PbCs2Cl2F2 (#139) | hybrid DFT (HSE06) | calculated VBM–CBM gap 4.4 eV
Pd5GeSb (#123) | DFT (r2SCAN) | elastic modulus c11 214 GPa | elastic modulus c12 145 GPa | elastic modulus c13 129 GPa | elastic modulus c33 216 GPa | elastic modulus c44 50.2 GPa | elastic modulus c66 70.3 GPa
PbFrSb (#12) | r2SCAN+rVV10 | imaginary part of the interband dielectric function at 3 eV 13 | imaginary part of the interband dielectric function at 5 eV 4.7
Ti2VNiIr2Al2 (P-4m2) | DFT (r2SCAN) | formation energy per atom -0.9 eV per atom
Zr4SiC2S (#187) | DFT (r2SCAN) | formation energy per atom -1.2 eV per atom
Tl2H2F5 (#2) | DFT (r2SCAN) | average QTAIM charge of Tl 1.16 e | average QTAIM charge of H 0.73 e | average QTAIM charge of F -0.76 e
Sc4RhAl12 (Im-3m) | DFT (r2SCAN) | elastic modulus c11 191 GPa | elastic modulus c12 53.4 GPa | elastic modulus c44 67.7 GPa
Co2MgLaGe2 (#99) | DFT (r2SCAN) | volume-normalised absorption cross-section of a small spherical particle in water over 400–700 nm 15 μm²/μm³ | volume-normalised absorption cross-section of a small spherical particle in water over 700–1350 nm 6.9 μm²/μm³
Sn2Al3CuLa3 (#189) | DFT (r2SCAN) | EFG Vzz (Sn) -20.0 ×10²¹ V/m² | quadrupole asymmetry parameter for tin 0.00
TiTaNi (Fmmm) | DFT (r2SCAN) | ε′(633 nm) -7.5 | imaginary part of the relative permittivity at 633 nm 28
Co5ScP3 (#62) | DFT (r2SCAN) | dNN(Co–P) 2.11 angstrom | dNN(Sc–P) 2.69 angstrom
AuCo6P4 (#187) | DFT (r2SCAN) | unscreened plasma frequency 2.27 eV | root mean square (RMS) electron velocity on the Fermi surface 2.92 ×10⁵ m/s | figure of merit ρ0λ 33.1 ×10⁻¹⁶ Ω m² | plasma frequency along the direction where it is lowest 2.18 eV | largest principal plasma frequency 2.43 eV | ρ0λ along the best axis 25.6 ×10⁻¹⁶ Ω m²
La2Ga3Ge2 (C2/m) | DFT (r2SCAN) | formation energy per atom -0.7 eV per atom
YLa3S4 (#65) | DFT (r2SCAN) | volume per atom 24 Å³ per atom
Pt4RuW5 (#123) | DFT (r2SCAN) | volume per atom 15 Å³ per atom
β-GaSe | r2SCAN+rVV10 | average atomic basin volume of gallium from Bader analysis 17.2 Å³ | average atomic basin volume of selenium from Bader analysis 32.0 Å³